First-principles data

amorphous multicomponent oxide with In, Ga and Zn cations in a mole ratio of 5:1:3, O atom (bonded to 2 In, 1 Ga and 1 Zn; 3.81 Å from the defect) at interstitial H (charge -1; as a hydroxyl; nearest metals Zn at 2.4 Å, In at 2.5 Å, In at 2.6 Å, In at 2.9 Å and In at 3.1 Å); LAK on r2SCAN geometries (remark: such values missed their lab check; a learned potential made the glass; it may ionize in a larger cell; metals trap two of the electrons, and in HSE06 such forms are almost never as stable as charge +1; includes a lasting rearrangement of the glass); quadrupole coupling C_Q of ¹⁷O: 0.65 MHz
amorphous multicomponent oxide with In, Ga and Zn cations in a mole ratio of 1:1:2, O atom (bonded to 1 In, 1 Ga and 2 Zn; 3.90 Å from the defect) at interstitial H (charge +1; as a hydroxyl; nearest metals Zn at 2.4 Å, Zn at 2.6 Å, Zn at 2.9 Å, In at 2.9 Å and In at 3.4 Å); LAK on r2SCAN geometries (remark: such values missed their lab check; a learned potential made the glass); quadrupole coupling C_Q of ¹⁷O: 2.54 MHz
amorphous form of InGaZnO4, O atom (bonded to 3 In and 1 Ga; 2.89 Å from the defect) at interstitial H (charge -1; as a hydroxyl; nearest metals Zn at 2.5 Å, Ga at 2.6 Å, Ga at 2.6 Å, Zn at 2.7 Å and In at 3.0 Å); DFT (r2SCAN) (remark: such values missed their lab check; a learned potential made the glass; it may ionize in a larger cell; metals trap two of the electrons, and in HSE06 such forms are almost never as stable as charge +1; includes a lasting rearrangement of the glass); quadrupole coupling C_Q of ¹⁷O: -2.27 MHz; field-gradient asymmetry η: 0.57
amorphous multicomponent oxide with In, Ga and Zn cations in a mole ratio of 2:1:2, O atom (bonded to 2 In and 2 Zn; 3.28 Å from the defect) at an O vacancy holding one H (charge -1; as H on metal; the missing O was bonded to 2 In and 2 Zn; nearest metals Zn at 2.0 Å, In at 2.1 Å, In at 2.3 Å, Zn at 2.4 Å and Ga at 2.7 Å); DFT (r2SCAN) (remark: such values missed their lab check; a learned potential made the glass; it may ionize in a larger cell; metals trap two of the electrons, and in HSE06 such forms are almost never as stable as charge +1; the sign means little, as η is near 1); quadrupole coupling C_Q of ¹⁷O: -1.12 MHz; field-gradient asymmetry η: 0.93